{"formula": "ordered Ni3Zn0.5Cd0.5O7", "sg": "R3, no. 146", "xc": "vdW-DF-C09", "remark": "doubtful: it includes the strain energy of another functional's geometry", "mixing enthalpy with respect to R-3 Ni3ZnO7 and R-3 Ni3CdO7 [meV per atom]": 14.05}